At the the free ion's multiplets level, PrBr₂Cl (#11) shows a theoretical free-ion effective moment per f ion at 300 K of 3.6 Bohr magnetons.
At the the free ion's multiplets level, AlCeCaGeO₆ (#146) shows a theoretical free-ion effective moment per f ion at 300 K of 2.6 Bohr magnetons.